TaNb₃P₄ (Pm, monoclinic) | MACE-MPA-0 (machine-learned potential) | formation enthalpy: -0.5 eV atom⁻¹
Fe₄Co₅Zn₃O₁₆ (P4̄m2, tetragonal) | PBE+U | formation enthalpy: -1.6 eV atom⁻¹
Pb₂SnTiO₆ (Pmm2, orthorhombic) | DFT-PBE (remark: doubtful: it includes the strain energy of another functional's geometry) | formation enthalpy: -1.8 eV atom⁻¹
Te₃Cl₂ (P2₁/c, monoclinic) | SevenNet-l3i5+D3(BJ) (machine-learned potential) | formation enthalpy: -0.4 eV atom⁻¹ [observed: formation enthalpy = -154.14 kJ/mol (298.15 K, e.m.f.)]
Cs₂PbHgBr₆ (P4/mmm, tetragonal) | DFT-PBEsol | formation enthalpy: -1.3 eV atom⁻¹
Hf₂Si₂SeS (P4mm, tetragonal) | MACE-MPA-0 (machine-learned potential) | formation enthalpy: -1.1 eV atom⁻¹
ScGa3O6 (Cm) | DFT-PBEsol | formation enthalpy: -2.4 eV atom⁻¹
Al₃BN₄ (P4̄3m, cubic) | DFT-PBE | formation enthalpy: -1.1 eV atom⁻¹
SrZnO2 (P4/mmm) | DFT-r2SCAN (remark: doubtful: it includes the strain energy of another functional's geometry) | formation enthalpy: -2.0 eV atom⁻¹
Ge₂Ga₂O₅ (P3̄m1, trigonal) | DFT (LDA) (remark: doubtful: it includes the strain energy of another functional's geometry) | formation enthalpy: -1.5 eV atom⁻¹
In₂GaAlS₆ (P6̄m2, hexagonal) | DFT (LDA) | formation enthalpy: -0.7 eV atom⁻¹
In₄NSb₃ (P3m1, trigonal) | PBE+D3(BJ) | formation enthalpy: 0.2 eV atom⁻¹